DFT results

formula, symmetry, theory, shear modulus (VRH average) [GPa], modulus of elasticity (Hill average) [GPa], maximum phonon frequency at Γ (simulation cell) [cm⁻¹], relative energy vs. I4/mmm ordering [meV/atom], Poisson's ratio (Hill), polycrystalline longitudinal elastic wave velocity vl [km/s]
TaW2Mo5, P4/mmm, PET-OMat-S (machine-learned potential), 115.4, 300.8, 260.2, -1.617, 0.303, 5.561